Compound	Space group	Method	Formation energy [eV/atom]
U4CPO2	C2/m	r2SCAN meta-GGA	-1.69
Ge2TeSe	R3m	DFT (PBE)	-0.15
Tl2CrCl4	Cmce	r²SCAN+U	-1.27
CdC6I2	P6_3mc	r²SCAN+rVV10	-0.23
Cs2PbF6	Amm2	HSEsol	-2.42
Sc4B5C3	Pmm2	DFT (PBE)	-0.68
Be3Ti3N5	R3m	r2SCAN meta-GGA	-1.54
YbOs2Si2	I4/mmm	r2SCAN meta-GGA	-0.68
FeF4	Cmce	r²SCAN+U	-2.08
La3FeN4H	I4/mcm	r2SCAN meta-GGA	-1.05
EuIrGe3	I4mm	r2SCAN meta-GGA	-0.64
FrRaBiThO6	P4/nmm	r2SCAN meta-GGA	-2.46